Relaxed structures from a DFT study of these cases:
- a 2-atom Sb cluster on bare β-Si3N4(0001)
- a single Sb adatom on bare β-Si3N4(0001)
- a 3-atom Sb cluster on bare β-Si3N4(0001)
- a 4-atom Sb cluster on bare β-Si3N4(0001)
- a 5-atom Sb cluster on bare β-Si3N4(0001)
- a 6-atom Sb cluster on bare β-Si3N4(0001)

They can include metastable forms and reference structures, such as a clean host or a free molecule. Learned potentials proposed many of the starting structures, and made any amorphous part.

A slab (H18N60SbSi45, net moment 1 μB), relaxed in r2SCAN+rVV10 with the first 60 atoms held:
124
Lattice="13.1581 0 0 -6.5791 11.3953 0 0 0 25.8" pbc="T T F"
H 10.907 0.976 2
H 6.859 1.36 2
H 1.971 1.461 2
H 4.328 4.775 2
H 0.28 5.159 2
H 8.55 5.26 2
H -2.251 8.573 2
H 6.859 8.957 2
H 1.971 9.058 2
H 4.547 1.866 2.36
H -0.658 2.726 2.36
H 9.269 3.005 2.36
H -2.032 5.664 2.36
H 5.922 6.525 2.36
H 2.69 6.803 2.36
H 4.547 9.463 2.36
H -0.657 10.323 2.36
H -3.889 10.601 2.36
N 8.772 0 3.197
Si 10.487 0.212 3.197
Si 7.731 1.379 3.197
Si 1.52 2.207 3.197
N -0.204 2.392 3.197
N 4.609 2.426 3.197
N 8.752 2.779 3.197
N 2.193 3.798 3.197
Si 3.908 4.011 3.197
Si 1.152 5.177 3.197
Si 8.099 6.006 3.197
N -1.97 6.225 3.197
N 6.376 6.19 3.197
N 2.173 6.577 3.197
N -4.386 7.597 3.197
Si -2.672 7.809 3.197
Si 7.731 8.975 3.197
Si 1.52 9.804 3.197
N -0.204 9.989 3.197
N 4.609 10.023 3.197
N -4.406 10.375 3.197
N 4.386 0 4.649
N 10.985 1.02 4.649
N 1.97 1.372 4.649
N 6.782 1.406 4.649
Si 5.059 1.591 4.649
Si -1.152 2.42 4.649
Si 9.251 3.586 4.649
N -2.193 3.798 4.649
N 4.406 4.818 4.649
N 0.203 5.205 4.649
N 8.549 5.171 4.649
Si -1.52 5.39 4.649
Si 5.427 6.218 4.649
Si 2.672 7.384 4.649
N 4.386 7.597 4.649
N -2.173 8.617 4.649
N 1.97 8.969 4.649
N 6.782 9.003 4.649
Si 5.059 9.188 4.649
Si -1.152 10.017 4.649
Si -3.908 11.183 4.649
N 8.768 0.001 6.113
Si 10.497 0.184 6.071
Si 7.74 1.402 6.075
Si 1.486 2.207 6.078
N -0.242 2.353 6.118
N 4.652 2.416 6.11
N 8.731 2.826 6.116
N 2.188 3.79 6.114
Si 3.914 3.985 6.073
Si 1.172 5.209 6.104
Si 8.062 6.005 6.072
N -1.956 6.217 6.11
N 6.346 6.151 6.117
N 2.166 6.618 6.105
N 8.765 7.6 6.124
Si -2.672 7.789 6.059
Si 7.742 9.011 6.074
Si 1.493 9.799 6.076
N -0.235 9.95 6.115
N 4.658 10.019 6.112
N -4.416 10.418 6.118
N 10.88 1.029 7.547
N 4.311 4.832 7.537
N 0.231 5.152 7.544
N -2.247 8.61 7.541
N 6.813 8.927 7.548
N 2.035 9.034 7.537
N 4.386 0.001 7.597
N 6.809 1.322 7.551
N 2 1.435 7.558
Si 5.07 1.596 7.642
Si -1.173 2.388 7.643
Si 9.239 3.602 7.639
N 10.958 3.795 7.612
N 8.616 5.249 7.556
Si -1.464 5.341 7.552
Si 5.382 6.2 7.632
Si 2.666 7.376 7.648
N 4.387 7.599 7.579
Si 5.071 9.171 7.634
Si -1.163 10.013 7.636
Si -3.909 11.219 7.642
Si 7.953 1.451 8.794
Si 1.325 2.395 8.802
Si 3.8 3.791 8.782
Si 7.881 6.14 8.793
Si -2.75 7.613 8.783
Si -5.221 9.063 8.799
Si 1.336 9.918 8.797
Si 3.865 11.358 8.793
N -0.262 2.337 9.045
N 4.62 2.429 9.021
N 8.75 2.819 9.043
N -1.907 6.223 9.012
N 6.309 6.187 9.044
N 2.155 6.627 9.023
N -0.249 9.939 9.043
N 4.657 9.992 9.042
N -4.354 10.383 9.041
Si 1.148 5.338 9.058
N 2.156 3.818 9.268
N 8.762 7.579 9.271
N 2.185 11.378 9.26
Sb -0.846 5.525 10.733

A slab (H18N60SbSi45, net moment 1 μB), relaxed in r2SCAN+rVV10 with the first 60 atoms held:
124
Lattice="13.1581 0 0 -6.5791 11.3953 0 0 0 25.8" pbc="T T F"
H 10.907 0.976 2
H 6.859 1.36 2
H 1.971 1.461 2
H 4.328 4.775 2
H 0.28 5.159 2
H 8.55 5.26 2
H -2.251 8.573 2
H 6.859 8.957 2
H 1.971 9.058 2
H 4.547 1.866 2.36
H -0.658 2.726 2.36
H 9.269 3.005 2.36
H -2.032 5.664 2.36
H 5.922 6.525 2.36
H 2.69 6.803 2.36
H 4.547 9.463 2.36
H -0.657 10.323 2.36
H -3.889 10.601 2.36
N 8.772 0 3.197
Si 10.487 0.212 3.197
Si 7.731 1.379 3.197
Si 1.52 2.207 3.197
N -0.204 2.392 3.197
N 4.609 2.426 3.197
N 8.752 2.779 3.197
N 2.193 3.798 3.197
Si 3.908 4.011 3.197
Si 1.152 5.177 3.197
Si 8.099 6.006 3.197
N -1.97 6.225 3.197
N 6.376 6.19 3.197
N 2.173 6.577 3.197
N -4.386 7.597 3.197
Si -2.672 7.809 3.197
Si 7.731 8.975 3.197
Si 1.52 9.804 3.197
N -0.204 9.989 3.197
N 4.609 10.023 3.197
N -4.406 10.375 3.197
N 4.386 0 4.649
N 10.985 1.02 4.649
N 1.97 1.372 4.649
N 6.782 1.406 4.649
Si 5.059 1.591 4.649
Si -1.152 2.42 4.649
Si 9.251 3.586 4.649
N -2.193 3.798 4.649
N 4.406 4.818 4.649
N 0.203 5.205 4.649
N 8.549 5.171 4.649
Si -1.52 5.39 4.649
Si 5.427 6.218 4.649
Si 2.672 7.384 4.649
N 4.386 7.597 4.649
N -2.173 8.617 4.649
N 1.97 8.969 4.649
N 6.782 9.003 4.649
Si 5.059 9.188 4.649
Si -1.152 10.017 4.649
Si -3.908 11.183 4.649
N 8.757 0.003 6.1
Si 10.483 0.194 6.08
Si 7.742 1.409 6.073
Si 1.508 2.204 6.1
N -0.223 2.362 6.119
N 4.653 2.421 6.109
N 8.736 2.827 6.116
N 2.204 3.801 6.11
Si 3.927 3.989 6.075
Si 1.175 5.195 6.07
Si 8.063 5.996 6.077
N -1.924 6.207 6.12
N 6.341 6.162 6.12
N 2.159 6.626 6.119
N 8.771 7.583 6.115
Si -2.659 7.773 6.068
Si 7.754 8.992 6.063
Si 1.49 9.81 6.069
N -0.234 9.938 6.115
N 4.657 10.025 6.117
N -4.412 10.4 6.103
N 10.832 1.071 7.509
N 6.796 1.331 7.537
N 2.044 1.42 7.53
N 4.321 4.848 7.548
N 0.239 5.087 7.542
N -2.272 8.615 7.54
N 6.831 8.91 7.54
Si 5.062 1.576 7.627
Si -1.187 2.374 7.592
Si 9.259 3.593 7.645
N -2.171 3.788 7.643
N 8.609 5.225 7.55
Si -1.482 5.373 7.641
Si 5.402 6.224 7.648
Si 2.668 7.426 7.642
N 4.391 7.639 7.638
N 2.048 9.064 7.551
Si 5.111 9.215 7.626
Si -1.181 9.985 7.632
Si -3.9 11.204 7.611
N -2.187 11.381 7.584
Si 7.911 1.461 8.798
Si 3.842 3.783 8.786
Si 1.398 5.253 8.767
Si 7.92 6.143 8.796
Si -2.684 7.558 8.796
Si -5.17 9.032 8.771
Si 1.294 9.959 8.775
Si 10.424 0.202 8.963
N -0.189 2.072 9.002
Si 1.542 2.111 9.046
N 4.624 2.404 9.023
N 8.751 2.804 9.043
N 6.342 6.193 9.044
N 2.153 6.64 9.031
N -0.28 9.909 9.044
N 4.816 10.198 9.002
N -4.396 10.409 9.021
N -1.901 6.188 9.051
N 2.172 3.798 9.226
N -4.363 7.576 9.263
N 2.123 11.386 9.25
Sb 12.436 0.498 10.287

A slab (H18N60SbSi45, net moment 1 μB), relaxed in r2SCAN+rVV10 with the first 60 atoms held:
124
Lattice="13.1581 0 0 -6.5791 11.3953 0 0 0 25.8" pbc="T T F"
H 10.907 0.976 2
H 6.859 1.36 2
H 1.971 1.461 2
H 4.328 4.775 2
H 0.28 5.159 2
H 8.55 5.26 2
H -2.251 8.573 2
H 6.859 8.957 2
H 1.971 9.058 2
H 4.547 1.866 2.36
H -0.658 2.726 2.36
H 9.269 3.005 2.36
H -2.032 5.664 2.36
H 5.922 6.525 2.36
H 2.69 6.803 2.36
H 4.547 9.463 2.36
H -0.657 10.323 2.36
H -3.889 10.601 2.36
N 8.772 0 3.197
Si 10.487 0.212 3.197
Si 7.731 1.379 3.197
Si 1.52 2.207 3.197
N -0.204 2.392 3.197
N 4.609 2.426 3.197
N 8.752 2.779 3.197
N 2.193 3.798 3.197
Si 3.908 4.011 3.197
Si 1.152 5.177 3.197
Si 8.099 6.006 3.197
N -1.97 6.225 3.197
N 6.376 6.19 3.197
N 2.173 6.577 3.197
N -4.386 7.597 3.197
Si -2.672 7.809 3.197
Si 7.731 8.975 3.197
Si 1.52 9.804 3.197
N -0.204 9.989 3.197
N 4.609 10.023 3.197
N -4.406 10.375 3.197
N 4.386 0 4.649
N 10.985 1.02 4.649
N 1.97 1.372 4.649
N 6.782 1.406 4.649
Si 5.059 1.591 4.649
Si -1.152 2.42 4.649
Si 9.251 3.586 4.649
N -2.193 3.798 4.649
N 4.406 4.818 4.649
N 0.203 5.205 4.649
N 8.549 5.171 4.649
Si -1.52 5.39 4.649
Si 5.427 6.218 4.649
Si 2.672 7.384 4.649
N 4.386 7.597 4.649
N -2.173 8.617 4.649
N 1.97 8.969 4.649
N 6.782 9.003 4.649
Si 5.059 9.188 4.649
Si -1.152 10.017 4.649
Si -3.908 11.183 4.649
N 8.783 0.004 6.128
Si 10.513 0.175 6.074
Si 7.743 1.398 6.073
Si 1.488 2.208 6.074
N -0.239 2.364 6.117
N 4.641 2.408 6.114
N 8.741 2.814 6.109
N 2.191 3.787 6.122
Si 3.922 3.984 6.072
Si 1.18 5.215 6.087
Si 8.07 6.019 6.067
N -1.972 6.223 6.078
N 6.349 6.16 6.107
N 2.176 6.618 6.11
N -4.389 7.611 6.117
Si -2.664 7.809 6.113
Si 7.74 9.007 6.079
Si 1.486 9.801 6.077
N -0.236 9.966 6.117
N 4.67 10.014 6.122
N -4.427 10.428 6.122
N 6.814 1.34 7.549
N 4.324 4.838 7.529
N 0.224 5.171 7.504
N 8.6 5.234 7.531
Si -1.49 5.387 7.497
N 2.035 9.04 7.537
N 10.945 1.017 7.566
N 1.908 1.424 7.593
Si 5.071 1.573 7.64
Si -1.205 2.426 7.585
Si 9.212 3.615 7.62
N 10.945 3.805 7.583
Si 5.409 6.205 7.633
N 4.388 7.593 7.599
N -2.179 8.536 7.606
N 6.83 8.908 7.559
Si 5.099 9.158 7.648
Si -1.185 9.982 7.65
N -2.213 11.388 7.595
Si 2.665 7.39 7.654
Si -3.93 11.197 7.664
Si 7.959 1.45 8.792
Si 1.365 2.477 8.794
Si 3.858 3.8 8.778
Si 7.917 6.167 8.775
Si -5.153 8.997 8.794
Si 1.341 9.931 8.796
Si 3.87 11.343 8.797
N 4.615 2.408 9.021
N -0.275 2.637 9.049
N 8.788 2.804 9.032
Si 1.156 5.355 9.011
N -1.911 6.067 9.012
N 6.337 6.146 9.031
N 2.104 6.674 9.04
N -0.234 10.027 9.039
Si -2.528 7.683 9.118
N 4.661 9.981 9.052
N -4.404 10.39 9.05
N 2.21 3.86 9.259
N -4.348 7.543 9.253
N 2.202 11.386 9.261
Sb -0.99 4.54 10.254

A slab (H18N60SbSi45, net moment 1 μB), relaxed in PBEsol with the first 60 atoms held:
124
Lattice="13.1581 0 0 -6.5791 11.3953 0 0 0 25.8" pbc="T T F"
H 10.907 0.976 2
H 6.859 1.36 2
H 1.971 1.461 2
H 4.328 4.775 2
H 0.28 5.159 2
H 8.55 5.26 2
H -2.251 8.573 2
H 6.859 8.957 2
H 1.971 9.058 2
H 4.547 1.866 2.36
H -0.658 2.726 2.36
H 9.269 3.005 2.36
H -2.032 5.664 2.36
H 5.922 6.525 2.36
H 2.69 6.803 2.36
H 4.547 9.463 2.36
H -0.657 10.323 2.36
H -3.889 10.601 2.36
N 8.772 0 3.197
Si 10.487 0.212 3.197
Si 7.731 1.379 3.197
Si 1.52 2.207 3.197
N -0.204 2.392 3.197
N 4.609 2.426 3.197
N 8.752 2.779 3.197
N 2.193 3.798 3.197
Si 3.908 4.011 3.197
Si 1.152 5.177 3.197
Si 8.099 6.006 3.197
N -1.97 6.225 3.197
N 6.376 6.19 3.197
N 2.173 6.577 3.197
N -4.386 7.597 3.197
Si -2.672 7.809 3.197
Si 7.731 8.975 3.197
Si 1.52 9.804 3.197
N -0.204 9.989 3.197
N 4.609 10.023 3.197
N -4.406 10.375 3.197
N 4.386 0 4.649
N 10.985 1.02 4.649
N 1.97 1.372 4.649
N 6.782 1.406 4.649
Si 5.059 1.591 4.649
Si -1.152 2.42 4.649
Si 9.251 3.586 4.649
N -2.193 3.798 4.649
N 4.406 4.818 4.649
N 0.203 5.205 4.649
N 8.549 5.171 4.649
Si -1.52 5.39 4.649
Si 5.427 6.218 4.649
Si 2.672 7.384 4.649
N 4.386 7.597 4.649
N -2.173 8.617 4.649
N 1.97 8.969 4.649
N 6.782 9.003 4.649
Si 5.059 9.188 4.649
Si -1.152 10.017 4.649
Si -3.908 11.183 4.649
N 8.756 0.004 6.114
Si 10.484 0.199 6.09
Si 7.738 1.409 6.082
Si 1.512 2.204 6.106
N -0.221 2.361 6.124
N 4.655 2.422 6.116
N 8.734 2.829 6.123
N 2.205 3.803 6.122
Si 3.929 3.993 6.083
Si 1.171 5.194 6.078
Si 8.066 5.99 6.087
N -1.922 6.21 6.126
N 6.341 6.159 6.128
N 2.158 6.626 6.126
N 8.77 7.581 6.128
Si -2.66 7.777 6.075
Si 7.75 8.987 6.07
Si 1.495 9.807 6.078
N -0.232 9.934 6.121
N 4.658 10.028 6.122
N -4.414 10.398 6.108
N 10.83 1.081 7.523
N 2.058 1.42 7.536
N -2.279 8.626 7.55
N 6.825 8.902 7.548
N 6.788 1.327 7.55
Si 5.051 1.578 7.639
Si -1.177 2.38 7.604
N 4.322 4.854 7.561
N 0.232 5.08 7.551
N 8.618 5.221 7.563
N 2.06 9.061 7.56
Si 5.104 9.22 7.636
Si -1.171 9.986 7.641
Si -3.901 11.195 7.619
N -2.187 11.377 7.594
Si 9.261 3.582 7.658
N -2.17 3.79 7.656
Si -1.489 5.381 7.652
Si 5.413 6.229 7.66
Si 2.669 7.415 7.653
N 4.392 7.639 7.65
Si 7.915 1.452 8.811
Si 3.833 3.783 8.798
Si 1.399 5.248 8.777
Si 7.925 6.151 8.808
Si -2.685 7.561 8.809
Si -5.171 9.037 8.782
Si 1.297 9.959 8.786
Si 10.43 0.218 8.991
N -0.18 2.072 9.016
N 4.83 10.205 9.022
Si 1.556 2.098 9.063
N 4.604 2.39 9.052
N 8.765 2.796 9.072
N -1.9 6.185 9.079
N 6.34 6.2 9.073
N 2.16 6.639 9.059
N -0.284 9.905 9.071
N -4.412 10.432 9.053
N 2.166 3.792 9.264
N -4.362 7.585 9.299
N 2.127 11.38 9.289
Sb 12.477 0.471 10.283

A slab (H18N60SbSi45, net moment 1 μB), relaxed in rev-vdW-DF2 with the first 60 atoms held:
124
Lattice="13.1581 0 0 -6.5791 11.3953 0 0 0 25.8" pbc="T T F"
H 10.907 0.976 2
H 6.859 1.36 2
H 1.971 1.461 2
H 4.328 4.775 2
H 0.28 5.159 2
H 8.55 5.26 2
H -2.251 8.573 2
H 6.859 8.957 2
H 1.971 9.058 2
H 4.547 1.866 2.36
H -0.658 2.726 2.36
H 9.269 3.005 2.36
H -2.032 5.664 2.36
H 5.922 6.525 2.36
H 2.69 6.803 2.36
H 4.547 9.463 2.36
H -0.657 10.323 2.36
H -3.889 10.601 2.36
N 8.772 0 3.197
Si 10.487 0.212 3.197
Si 7.731 1.379 3.197
Si 1.52 2.207 3.197
N -0.204 2.392 3.197
N 4.609 2.426 3.197
N 8.752 2.779 3.197
N 2.193 3.798 3.197
Si 3.908 4.011 3.197
Si 1.152 5.177 3.197
Si 8.099 6.006 3.197
N -1.97 6.225 3.197
N 6.376 6.19 3.197
N 2.173 6.577 3.197
N -4.386 7.597 3.197
Si -2.672 7.809 3.197
Si 7.731 8.975 3.197
Si 1.52 9.804 3.197
N -0.204 9.989 3.197
N 4.609 10.023 3.197
N -4.406 10.375 3.197
N 4.386 0 4.649
N 10.985 1.02 4.649
N 1.97 1.372 4.649
N 6.782 1.406 4.649
Si 5.059 1.591 4.649
Si -1.152 2.42 4.649
Si 9.251 3.586 4.649
N -2.193 3.798 4.649
N 4.406 4.818 4.649
N 0.203 5.205 4.649
N 8.549 5.171 4.649
Si -1.52 5.39 4.649
Si 5.427 6.218 4.649
Si 2.672 7.384 4.649
N 4.386 7.597 4.649
N -2.173 8.617 4.649
N 1.97 8.969 4.649
N 6.782 9.003 4.649
Si 5.059 9.188 4.649
Si -1.152 10.017 4.649
Si -3.908 11.183 4.649
N 8.757 0.004 6.114
Si 10.487 0.199 6.096
Si 7.738 1.41 6.087
Si 1.51 2.201 6.113
N -0.224 2.359 6.131
N 4.655 2.421 6.122
N 8.736 2.83 6.129
N 2.204 3.801 6.124
Si 3.929 3.993 6.089
Si 1.171 5.195 6.084
Si 8.065 5.991 6.092
N -1.923 6.207 6.132
N 6.339 6.16 6.132
N 2.158 6.628 6.132
N 8.77 7.582 6.129
Si -2.659 7.776 6.082
Si 7.748 8.99 6.078
Si 1.493 9.808 6.083
N -0.235 9.936 6.127
N 4.66 10.026 6.129
N -4.414 10.402 6.114
N 10.832 1.072 7.537
N 6.793 1.332 7.56
N 2.048 1.422 7.554
Si 5.057 1.58 7.647
Si -1.178 2.375 7.618
N 4.323 4.849 7.57
N 0.237 5.085 7.565
N 8.611 5.223 7.574
N -2.275 8.617 7.561
N 6.828 8.909 7.563
N 2.05 9.065 7.573
Si -3.903 11.198 7.63
N -2.187 11.379 7.6
Si 9.257 3.587 7.668
N -2.171 3.789 7.664
Si -1.485 5.379 7.663
Si 5.409 6.226 7.668
Si 2.665 7.422 7.663
N 4.39 7.638 7.655
Si 5.105 9.22 7.65
Si -1.176 9.982 7.652
Si 7.897 1.461 8.844
Si 3.851 3.795 8.831
Si 1.387 5.258 8.812
Si 7.926 6.133 8.842
Si -2.675 7.569 8.843
Si -5.182 9.035 8.816
Si 1.294 9.946 8.82
Si 10.426 0.21 9.007
N -0.184 2.079 9.042
N 4.808 10.189 9.046
Si 1.556 2.104 9.088
N 4.614 2.392 9.066
N 8.762 2.801 9.086
N -1.901 6.181 9.095
N 6.336 6.201 9.087
N 2.159 6.648 9.076
N -0.292 9.907 9.087
N -4.389 10.415 9.064
N 2.174 3.802 9.277
N -4.362 7.578 9.314
N 2.118 11.383 9.301
Sb 12.448 0.499 10.35

A slab (H18N60Sb2Si45), relaxed in r2SCAN+rVV10 with the first 60 atoms held:
125
Lattice="13.1581 0 0 -6.5791 11.3953 0 0 0 25.8" pbc="T T F"
H 10.907 0.976 2
H 6.859 1.36 2
H 1.971 1.461 2
H 4.328 4.775 2
H 0.28 5.159 2
H 8.55 5.26 2
H -2.251 8.573 2
H 6.859 8.957 2
H 1.971 9.058 2
H 4.547 1.866 2.36
H -0.658 2.726 2.36
H 9.269 3.005 2.36
H -2.032 5.664 2.36
H 5.922 6.525 2.36
H 2.69 6.803 2.36
H 4.547 9.463 2.36
H -0.657 10.323 2.36
H -3.889 10.601 2.36
N 8.772 0 3.197
Si 10.487 0.212 3.197
Si 7.731 1.379 3.197
Si 1.52 2.207 3.197
N -0.204 2.392 3.197
N 4.609 2.426 3.197
N 8.752 2.779 3.197
N 2.193 3.798 3.197
Si 3.908 4.011 3.197
Si 1.152 5.177 3.197
Si 8.099 6.006 3.197
N -1.97 6.225 3.197
N 6.376 6.19 3.197
N 2.173 6.577 3.197
N -4.386 7.597 3.197
Si -2.672 7.809 3.197
Si 7.731 8.975 3.197
Si 1.52 9.804 3.197
N -0.204 9.989 3.197
N 4.609 10.023 3.197
N -4.406 10.375 3.197
N 4.386 0 4.649
N 10.985 1.02 4.649
N 1.97 1.372 4.649
N 6.782 1.406 4.649
Si 5.059 1.591 4.649
Si -1.152 2.42 4.649
Si 9.251 3.586 4.649
N -2.193 3.798 4.649
N 4.406 4.818 4.649
N 0.203 5.205 4.649
N 8.549 5.171 4.649
Si -1.52 5.39 4.649
Si 5.427 6.218 4.649
Si 2.672 7.384 4.649
N 4.386 7.597 4.649
N -2.173 8.617 4.649
N 1.97 8.969 4.649
N 6.782 9.003 4.649
Si 5.059 9.188 4.649
Si -1.152 10.017 4.649
Si -3.908 11.183 4.649
Si 10.497 0.186 6.07
Si 7.751 1.394 6.091
Si 1.491 2.201 6.074
N -0.227 2.343 6.115
N 4.636 2.421 6.122
N 8.763 2.791 6.101
N 2.184 3.794 6.116
Si 3.904 3.993 6.056
Si 1.165 5.207 6.07
Si 8.066 5.991 6.112
N -1.916 6.219 6.114
N 6.346 6.166 6.103
N 2.153 6.619 6.112
N -4.381 7.588 6.122
Si -2.659 7.783 6.078
Si 7.745 8.987 6.075
Si 1.478 9.799 6.076
N -0.248 9.958 6.125
N 4.654 10.022 6.107
N -4.42 10.417 6.114
N 2.189 11.382 6.12
N 10.892 1.038 7.542
N 4.307 4.857 7.499
N 0.246 5.129 7.55
N 6.804 8.904 7.533
N 4.382 0.01 7.641
N 2.056 1.448 7.561
N 6.825 1.369 7.551
Si 5.11 1.564 7.585
Si -1.171 2.398 7.63
Si 9.284 3.613 7.565
N -2.167 3.802 7.573
N 8.559 5.186 7.56
Si -1.491 5.386 7.635
Si 5.418 6.25 7.617
Si 2.671 7.418 7.628
N 4.369 7.616 7.56
N -2.271 8.611 7.566
N 1.993 9.025 7.55
Si 5.082 9.184 7.629
Si -3.923 11.179 7.649
Si -1.184 9.982 7.659
Si 1.335 2.362 8.788
Si 3.878 3.897 8.788
Si 1.373 5.273 8.796
Si -2.774 7.527 8.797
Si 7.952 8.975 8.784
Si 1.333 9.96 8.801
Si 3.836 11.364 8.773
Si 7.744 1.438 9.027
N -0.241 2.397 9.039
N 4.751 2.516 9.035
N 8.82 2.758 8.974
Si 7.89 5.892 9.042
N 6.27 6.135 9.021
N -1.925 6.186 9.042
N 2.224 6.604 9.043
N 4.638 10.003 9.025
N -4.427 10.364 9.022
N -0.249 9.982 9.054
N 2.218 3.8 9.262
N 8.73 7.52 9.268
N 2.185 11.387 9.258
Sb 8.405 3.914 10.691
Sb 5.996 2.182 10.78

A slab (H18N60Sb2Si45), relaxed in r2SCAN+rVV10 with the first 60 atoms held:
125
Lattice="13.1581 0 0 -6.5791 11.3953 0 0 0 25.8" pbc="T T F"
H 10.907 0.976 2
H 6.859 1.36 2
H 1.971 1.461 2
H 4.328 4.775 2
H 0.28 5.159 2
H 8.55 5.26 2
H -2.251 8.573 2
H 6.859 8.957 2
H 1.971 9.058 2
H 4.547 1.866 2.36
H -0.658 2.726 2.36
H 9.269 3.005 2.36
H -2.032 5.664 2.36
H 5.922 6.525 2.36
H 2.69 6.803 2.36
H 4.547 9.463 2.36
H -0.657 10.323 2.36
H -3.889 10.601 2.36
N 8.772 0 3.197
Si 10.487 0.212 3.197
Si 7.731 1.379 3.197
Si 1.52 2.207 3.197
N -0.204 2.392 3.197
N 4.609 2.426 3.197
N 8.752 2.779 3.197
N 2.193 3.798 3.197
Si 3.908 4.011 3.197
Si 1.152 5.177 3.197
Si 8.099 6.006 3.197
N -1.97 6.225 3.197
N 6.376 6.19 3.197
N 2.173 6.577 3.197
N -4.386 7.597 3.197
Si -2.672 7.809 3.197
Si 7.731 8.975 3.197
Si 1.52 9.804 3.197
N -0.204 9.989 3.197
N 4.609 10.023 3.197
N -4.406 10.375 3.197
N 4.386 0 4.649
N 10.985 1.02 4.649
N 1.97 1.372 4.649
N 6.782 1.406 4.649
Si 5.059 1.591 4.649
Si -1.152 2.42 4.649
Si 9.251 3.586 4.649
N -2.193 3.798 4.649
N 4.406 4.818 4.649
N 0.203 5.205 4.649
N 8.549 5.171 4.649
Si -1.52 5.39 4.649
Si 5.427 6.218 4.649
Si 2.672 7.384 4.649
N 4.386 7.597 4.649
N -2.173 8.617 4.649
N 1.97 8.969 4.649
N 6.782 9.003 4.649
Si 5.059 9.188 4.649
Si -1.152 10.017 4.649
Si -3.908 11.183 4.649
N 8.776 0.004 6.122
Si 10.509 0.186 6.075
Si 7.748 1.411 6.074
Si 1.489 2.211 6.072
N -0.233 2.353 6.113
N 4.659 2.42 6.115
N 8.734 2.824 6.116
N 2.195 3.801 6.116
Si 3.923 3.989 6.076
Si 1.162 5.204 6.076
Si 8.071 6.011 6.073
N -1.928 6.213 6.108
N 6.345 6.158 6.111
N 2.156 6.623 6.115
N -4.391 7.603 6.116
Si -2.657 7.777 6.097
Si 7.746 9.004 6.077
Si 1.503 9.813 6.063
N -0.219 9.972 6.105
N 4.651 10.012 6.116
N -4.42 10.425 6.116
N 10.9 1.032 7.548
N 2.026 1.451 7.549
N 0.23 5.119 7.541
N 8.607 5.244 7.539
N -2.24 8.624 7.545
N 2.009 9.039 7.544
N 4.387 0.006 7.602
N 6.817 1.316 7.556
Si 5.082 1.59 7.637
Si -1.175 2.415 7.635
Si 9.255 3.628 7.633
N -2.192 3.799 7.582
N 4.32 4.834 7.551
Si -1.516 5.393 7.644
Si 5.419 6.207 7.64
Si 2.673 7.402 7.637
N 4.386 7.598 7.594
N 6.82 8.944 7.555
Si 5.087 9.174 7.641
Si -1.204 9.997 7.56
Si -3.918 11.215 7.638
Si 7.951 1.494 8.803
Si 1.326 2.367 8.794
Si 3.864 3.778 8.796
Si 1.353 5.276 8.797
Si 7.948 6.192 8.784
Si -5.18 9.051 8.799
Si 1.368 9.974 8.782
Si 3.875 11.382 8.799
N -0.253 2.371 9.041
N 4.643 2.401 9.042
N 8.776 2.837 9.043
N -1.918 6.214 9.026
N 6.362 6.183 9.025
N 2.16 6.638 9.042
Si -2.58 7.695 8.992
N -0.245 9.941 9.004
N 4.608 9.983 9.041
N -4.405 10.436 9.043
N 8.762 0.014 9.269
N 2.186 3.81 9.26
N -4.361 7.612 9.261
Sb -1.566 9.367 10.764
Sb -0.784 10.281 12.952
